Calculated properties

Ga2AlAs3 [C222]; PBEsol+D3; calculated bandgap 1.01 eV